DFT results

Within transition-state theory on PBEsol with r2SCAN+rVV10's prefactor, an isolated Cu adatom on Cu(100) with 0.25 ML of Ge substituted into the surface layer (remark: not checked against measurements; the added element's arrangement is assumed; the prefactor is assumed, and may be tenfold off) is found to have a k_ex per path, adatom ↔ surface atom (T = 25 °C) of 3.4e+06 s⁻¹, a k_ex per path, adatom ↔ surface atom (T = 100 °C) of 5.7e+07 s⁻¹, a k_ex per path, adatom ↔ surface atom (T = 250 °C) of 1.4e+09 s⁻¹ and a k_ex per path, adatom ↔ surface atom (T = 400 °C) of 8.3e+09 s⁻¹.

Within transition-state theory on PBEsol with r2SCAN+rVV10's prefactor, an isolated Mo adatom on a monolayer of Pd grown pseudomorphically on Mo(110) (remark: not checked against measurements; functionals disagree on its spin; the added element's arrangement is assumed; the prefactor is assumed, and may be tenfold off) is found to have a k_ex per path, adatom ↔ surface atom (T = 25 °C) of 7.7e+06 s⁻¹, a k_ex per path, adatom ↔ surface atom (T = 100 °C) of 9.9e+07 s⁻¹, a k_ex per path, adatom ↔ surface atom (T = 250 °C) of 1.8e+09 s⁻¹ and a k_ex per path, adatom ↔ surface atom (T = 400 °C) of 9.1e+09 s⁻¹.

an isolated Ru adatom on Ru(0001) with 0.25 ML of Si substituted into the surface layer was studied in transition-state theory on PBEsol (remark: not checked against measurements; the added element's arrangement is assumed; the prefactor is assumed, and may be tenfold off), where its k_ex per path, adatom ↔ surface atom (T = 25 °C) equals 2.9e-06 s⁻¹, its k_ex per path, adatom ↔ surface atom (T = 100 °C) equals 0.013 s⁻¹, its k_ex per path, adatom ↔ surface atom (T = 250 °C) equals 180 s⁻¹ and its k_ex per path, adatom ↔ surface atom (T = 400 °C) equals 36000 s⁻¹.

Within transition-state theory on PBEsol with r2SCAN+rVV10's prefactor, a single Cu adatom on Au-substituted Ta(110) (Au in 1/4 of the top layer) (remark: not checked against measurements; the added element's arrangement is assumed; the prefactor is assumed, and may be tenfold off) is found to have a k_ex per path, adatom ↔ surface atom (T = 25 °C) of 1.7e-05 s⁻¹, a k_ex per path, adatom ↔ surface atom (T = 100 °C) of 0.047 s⁻¹, a k_ex per path, adatom ↔ surface atom (T = 250 °C) of 400 s⁻¹ and a k_ex per path, adatom ↔ surface atom (T = 400 °C) of 61000 s⁻¹.

Within transition-state theory on PBEsol with r2SCAN+rVV10's prefactor, a single Ru atom adsorbed on a pseudomorphic Pd bilayer on W(110) (remark: not checked against measurements; the adatom is metastable, as it's lower once it enters or rearranges the surface; the added element's arrangement is assumed; the prefactor is assumed, and may be tenfold off) is found to have a k_ex per path, adatom ↔ surface atom (T = 25 °C) of 1.5e+07 s⁻¹, a k_ex per path, adatom ↔ surface atom (T = 100 °C) of 1.8e+08 s⁻¹, a k_ex per path, adatom ↔ surface atom (T = 250 °C) of 3e+09 s⁻¹ and a k_ex per path, adatom ↔ surface atom (T = 400 °C) of 1.5e+10 s⁻¹.